DFT results

| crystal | space group | functional | reflectance at 450 nm [%] | reflectance at 550 nm [%] | reflectance at 633 nm [%] | reflectance at 650 nm [%] |
|---|---|---|---|---|---|---|
| SnNiCa | Pnma | DFT (r2SCAN) | 48 | 45 | 40 | 41 |
| IrCu2 | P-3m1 | DFT (r2SCAN) | 61 | 67 | 69 | 68 |
| TiFeCo2Ir2Ga2 | P-4m2 | DFT (r2SCAN) | 57 | 57 | 53 | 53 |
| Ru4Y5Ca | P4/mmm | DFT (r2SCAN) | 37 | 45 | 50 | 51 |
| Ga2CuNi3 | P-3m1 | DFT (r2SCAN) | 40 | 51 | 56 | 56 |
| GaPtHf | P-62c | DFT (r2SCAN) | 53 | 53 | 53 | 52 |
| Sn2InSc | P4/mmm | DFT (r2SCAN) | 64 | 68 | 70 | 71 |
| RuZrAs | Pnma | DFT (r2SCAN) | 46 | 50 | 54 | 55 |
| GaTi3C | Pmmm | DFT (r2SCAN) | 48 | 50 | 52 | 52 |
| NiFeP | I-4m2 | DFT (r2SCAN) | 50 | 56 | 56 | 57 |
| AgSrGe2 | Pnma | DFT (r2SCAN) | 45 | 41 | 41 | 42 |
| CrMoW4 | P4/mmm | DFT (r2SCAN) | 58 | 56 | 57 | 57 |
| Be3Os2Fe | P63/mmc | DFT (r2SCAN) | 56 | 59 | 64 | 65 |
| PtFe3Nb2 | P63/mmc | DFT (r2SCAN) | 56 | 58 | 62 | 63 |
| Sc2Fe3Co | P63/mmc | DFT (r2SCAN) | 54 | 52 | 59 | 61 |
| Ga2Ir3Ca | P6/mmm | DFT (r2SCAN) | 54 | 62 | 71 | 73 |